| compound | system | method | remark | Arrhenius activation energy of the reaction from the adsorbed state (250 °C) [eV] | log10 of the rate constant of the reaction from the adsorbed state in s⁻¹ (250 °C) | log10 of the reverse rate constant in s⁻¹ (250 °C) | log10 of the reaction probability per collision (250 °C) |
|---|---|---|---|---|---|---|---|
| dehydrated a-SiO<sub>2</sub> (1.4 free OH nm⁻², strained and exposed Si) | reaction GeH4 → GeH3* + H* (with the H going to the surface's O, opening one of the surface's Si-O bonds), 1.45 nm² cell, gas at 10 Pa | transition-state theory on rev-vdW-DF2//r²SCAN+rVV10 | this method missed its lab check on sticking probabilities; one patch of a glass that a learned potential made; the slab has a lower form | 1.15 | 0.9 | -4.7 | -11.5 |